DFT results

Q: What does rev-vdW-DF2 give for the (010) surface plane of orthorhombic Mg<sub>2</sub>LaPt intermetallic (Cmcm, no. 63) (15.5 Å slab) (remark: doubtful: it includes the strain energy of another functional's geometry)?
A: The surface formation energy is 1.0 J/m².

Q: What does MEAM (force field) give for the (100) surface plane of tetragonal CrNi<sub>4</sub> intermetallic (I4/m, no. 87) (8.3 Å slab)?
A: The surface formation energy is 2.2 J/m².

Q: What does r2SCAN+rVV10 give for the (110) surface plane of tetragonal Mg<sub>2</sub>CdN<sub>2</sub> (magnesium cadmium nitride) (I4/mmm, no. 139) (4.4 Å slab)?
A: The surface formation energy is 0.8 J/m².

Q: What does SevenNet-l3i5 (machine-learned potential) give for the (11-20) surface of BaNi3 (R-3m) (10.2 Å film)?
A: The surface formation energy is 0.8 J/m².

Q: What does HSE12 give for the (11-20) surface plane of hexagonal SrRuGe<sub>3</sub> (strontium ruthenium germanide) (P6<sub>3</sub>/mmc, no. 194) (6.1 Å slab) (remark: doubtful: it includes the strain energy of another functional's geometry)?
A: The surface formation energy is 0.8 J/m².

Task: estimate the DFT-r2SCAN result for a (110)-oriented zinc blende ZnPo surface (11.1 Å slab).
Answer: surface formation energy 0.2 J/m²

Q: What does DFT-r2SCAN give for the (101) surface of SrRh2Sn2 (I4/mmm) (12.3 Å film)?
A: The surface formation energy is 1.2 J/m².

Q: What does DFT-r2SCAN give for the (100) surface plane of tetragonal SrAuCuGe<sub>2</sub> (strontium gold copper germanide) (I-4m2, no. 119) (4.3 Å slab)?
A: The surface formation energy is 0.9 J/m².